Computed values

At the HSE06@PBE level, rhombohedral MgZnSe2 (R3m) shows a calculated smallest direct gap of 2.476 eV.
At the HSE06@PBE level, hexagonal Na2SeO (P-6m2) (at 2.5 gigapascals) shows a calculated smallest direct gap of 1.292 eV.
At the PBEsol level, cubic CsPbBr3 (Pm-3m) (+0.75% biaxial strain in the (001) plane) shows a calculated smallest direct gap of 1.272 eV.
According to rev-vdW-DF2, tetragonal Pb3ZrSn2O9 (P4mm) (remark: doubtful) has a calculated smallest direct gap of 2.408 eV.
According to r2SCAN0, 3R-MoSe2 (R3m) (+0.75% biaxial strain in the (0001) plane) has a calculated smallest direct gap of 2.615 eV. In the lab, unstrained MoSe2 (2H, P63/mmc) shows a smallest direct gap of 1.69 eV (single crystal, 77 K, A exciton series limit, E perpendicular to c, exciton absorption series).
According to PBEsol, Zn2SSe (P3m1) (+3% biaxial strain in the (0001) plane, other dimensions held) has a calculated smallest direct gap of 1.246 eV.
According to PBE, ScBiAl2O6 (R3) has a calculated smallest direct gap of 2.905 eV.
At the GFN1-xTB (tight binding) level, rhombohedral HfSi5N8 (R-3m) (at the lattice parameters of GeSi5N8) shows a calculated smallest direct gap of 1.550 eV.